Simulation summary

formula	space group	method	result
Sn2CuLa6	P-62m	DFT (r2SCAN)	worst-axis ρ0λ 43.3 ×10⁻¹⁶ Ω m²; charge-current spin polarization Pj 36 %
Mg3Rh3Bi	R-3m	DFT (r2SCAN)	elastic constant C11 200 GPa; elastic constant C12 90.2 GPa; elastic constant C13 67.5 GPa; elastic constant C33 163 GPa; elastic constant C44 41.9 GPa; elastic constant C14 9.8 GPa
TiLi2KCl6	P-1	r²SCAN+U+rVV10	average Bader charge of K 0.88 e; average Bader charge of Li 0.91 e; average Bader charge of Ti 1.94 e; average Bader charge of Cl -0.77 e
Cu3SiSeS3	Cm	DFT (r2SCAN)	worst-axis ρ0λ 24.4 ×10⁻¹⁶ Ω m²
ZnPtRhMn	F-43m	DFT (r2SCAN)	average Bader charge of Mn 0.96 e; average Bader charge of Rh -0.50 e; average Bader charge of Pt -0.99 e; average Bader charge of Zn 0.53 e
TcSrO4F	C2/m	r²SCAN + SOC	hole-band spin splitting 0.00 meV; spin-splitting parameter α of the valence band 0.00 eV Å; energy separation of the spin-split conduction bands 0.00 meV; spin-splitting coefficient α for conduction electrons 0.00 eV Å
Nb7B4C4	Immm	DFT (r2SCAN)	bulk elastic modulus 293 GPa
Fe5MnSc2B2	P4/mbm	DFT (r2SCAN)	Vzz at the Sc nucleus -1.29 ×10²¹ V/m²; asymmetry parameter of the electric field gradient at Sc 0.31; modulus of the scandium nuclear quadrupole coupling e²Qq/h 6.87 MHz; highest NQR transition frequency for Sc 1.46 MHz; Vzz at the Mn nucleus -2.10 ×10²¹ V/m²; asymmetry parameter of the electric field gradient at Mn 0.00
Ti4La3O12	Pnma	hybrid DFT (HSE06)	largest unsigned sphere-projected magnetic moment among titanium sites 0.27 Bohr magnetons
Pb4RaK2	C2/c	DFT (r2SCAN)	shortest Pb–Pb bond length 3.11 angstrom; K–Pb nearest-neighbor distance 3.58 angstrom; Ra–Pb nearest-neighbor distance 3.84 angstrom
Pu2H2IBr3	P3m1	r²SCAN+rVV10	Pu–H nearest-neighbor distance 2.29 angstrom; H–Br nearest-neighbor distance 2.98 angstrom; Pu–Br nearest-neighbor distance 2.99 angstrom; H–I nearest-neighbor distance 3.14 angstrom
RuNiLa2B2N2	P-4m2	DFT (r2SCAN)	Vzz at the La nucleus -2.68 ×10²¹ V/m²; asymmetry parameter of the electric field gradient at La 0.58; modulus of the lanthanum nuclear quadrupole coupling e²Qq/h 13.4 MHz; highest NQR transition frequency for La 2.76 MHz; Vzz at the Ni nucleus 6.83 ×10²¹ V/m²; asymmetry parameter of the electric field gradient at Ni 0.00